Computed values

cesium rubidium technetium fluoride CsRbTc2F12 [R-3m] by DFT (PBEsol) => theoretical band gap E_g 0.00 eV
TaPd3, (10-10) film, about 14 Å thick ({10-10} on the underlying hexagonal axes) by hybrid DFT (HSE06) => theoretical band gap E_g 0.00 eV
Cs2CdGeTe4 [I-42m] by hybrid DFT (HSE06) => theoretical band gap E_g 1.62 eV
calcium iridium aluminum silicide Ca3IrAl3Si2, (10-10)-oriented film, around 12 Å in thickness, indices relative to the ordered structure's axes, outermost Ca exchanged for Mg by BLYP => theoretical band gap E_g 0.00 eV